First-principles data

RPBE on r²SCAN geometries run on graphite(0001), one impact of a neutral 56 eV Ar atom, incident along the normal, aimed at a point 0.1 Å from the middle of the widest gap between the top atoms, on a line that passes 1.32 Å from C at the top and 1.36 Å from C at the top, slab at 0 K, at the moment of the greatest force on the projectile (remark: not checked against measurements; one trajectory, not a mean) finished: potential energy change ΔE_pot from the resting slab and far-off projectile = 23.02 eV
RPBE//rev-vdW-DF2 run on SiHN(CH3)2* → SiN(CH3)2* + H* on Si-terminated HfSi(210) (b < c < a) (remark: not checked against measurements) finished: reaction energy with each species adsorbed separately = 0.33 eV
CCSD(T)//ωB97X-D3(BJ) run on Mo(NH3)⁻ + CO channel of dissociative attachment to Mo(CO)(NH3) in the gas phase (remark: not checked against measurements) finished: thermochemical onset at 0 K = 0.81 eV
r²SCAN+rVV10 run on clean TiN(100), chlorotrimethylsilane adsorbed, 1.16 nm² cell (remark: its electronic state is in doubt) finished: shortest distance from the molecule's Cl to the surface's Ti = 2.80 Å, Bader net charge of the adsorbate = -0.05 e
r²SCAN run on Ir [Fm-3m], interstitial Cl, most stable site, Cl next to 4 Ir, Cl taken from Cl2 gas (remark: not checked against measurements; the small cell strains the interstitial, raising its energy) finished: solution energy E_sol excluding zero-point energy = 8.26 eV, dissolution energy including zero-point vibrational energy = 8.34 eV
scalar-relativistic r²SCAN run on isolated system of one neutral oxygen atom and one neutral platinum atom, lowest electronic state found finished: energy gap between the two lowest electronic configurations found at 0.35 Å = 0.40 eV, energy gap between the two lowest electronic configurations found at 0.4 Å = 0.84 eV, energy gap between the two lowest electronic configurations found at 0.45 Å = 0.58 eV, energy gap between the two lowest electronic configurations found at 0.5 Å = 0.02 eV, energy gap between the two lowest electronic configurations found at 0.8 Å = 0.95 eV, energy gap between the two lowest electronic configurations found at 0.9 Å = 0.88 eV
r²SCAN run on InGaZnO4 (amorphous), Ga atom (bonded to 4 O; 3.91 Å from the defect) at an O vacancy holding one H (charge -1; as H on metal; the missing O was bonded to 2 Ga and 1 Zn; nearest metals Ga at 1.9 Å, Zn at 2.1 Å, Ga at 2.7 Å, Ga at 3.1 Å and Zn at 3.4 Å) (remark: not checked against measurements; a learned potential made the glass; it may ionize in a larger cell; metals trap two of the electrons, and in HSE06 such forms are almost never as stable as charge +1; without the cell's charged background, about 0.2 eV higher per unit of positive charge; with the core hole its sign may differ) finished: Ga 1s XPS binding energy shift (initial-state approximation) referenced to the mean of all Ga sites in the defect-free film = -0.04 eV, initial-state chemical shift of the Ga 1s XPS binding energy from the same atom's defect-free value = 0.06 eV
r²SCAN run on bcc Mo(100) with one adsorbed N atom per cell, 159 Å² surface cell (remark: the bare face reconstructs in this cell) finished: avg. Mo-N bond length, deposit–substrate = 2.16 Å
RPBE run on Si in the symmetric tilt Σ3(112)/[1-10] GB of fcc Cu, one solute atom per 0.63 nm² (remark: the same calculation in r2SCAN missed its lab check) finished: solute binding energy at the most stable site relative to a substitutional site in bulk Cu, negative if bound = -0.16 eV
r²SCAN with spin–orbit coupling + Boltzmann transport with a constant relaxation time run on KHg2-type Al2Sr, r2SCAN structure, axes a < c < b (remark: the same calculation in r2SCAN missed its lab check on Hall coefficients for a constant mean free path; a component's sign depends on the scattering that is assumed; so anisotropic that a polycrystal's value can lie far from the mean) finished: ordinary Hall coefficient R_0 at 295 K in a weak field parallel to a (negative for electron-like carriers) = 6.70 ×10⁻¹⁰ m³/C, ordinary low-field Hall coefficient R_H for B ∥ b at 295 K (negative for electrons) = 21.9 ×10⁻¹⁰ m³/C, ordinary weak-field Hall coefficient at 295 K with the field along the c axis (negative for electron-like carriers) = 9.17 ×10⁻¹⁰ m³/C, direction-averaged initial slope dρ_H/dB of the ordinary Hall resistivity at 295 K (negative if electron-like) = 12.6 ×10⁻¹⁰ m³/C
rev-vdW-DF2 run on free-standing 2H-MoSe2 monolayer with an adsorbed In atom finished: charge state with the lowest formation energy at midgap E_F = 1 e
r²SCAN on r²SCAN+rVV10 geometries run on polar o-HfO2 (110) (bulk Pmn2_1, free-standing slab, 5 cation layers), indexed on a 3.4 × 5.1 × 3.8 Å cell, with 2 × (O replaced by NH) on each face per 47 Å² cell (remark: not checked against measurements) finished: surface energy (mean of both faces, relative to the crystal and free NH3 and H2O at 0 K) = 2.16 J/m², formation energy relative to bulk monoclinic P21/c and gas-phase NH3 and H2O at 0 K = 754.5 meV per cation, relative energy of the parent bulk polymorph, referenced to bulk monoclinic P21/c = 125.0 meV per cation, reaction energy relative to the bare film per O replaced by NH, with NH3 consumed and H2O released (negative if favorable) = 1.091 eV